First-principles data

## fcc Cu Σ3(111)[1-10] symmetrical tilt grain boundary with Al solute, 1 solute atom per 0.66 nm²
PBEsol results
remark: the same calculation in r2SCAN missed its lab check
E_seg,min (from a bulk Cu substitutional site, negative if bound): 0.00 eV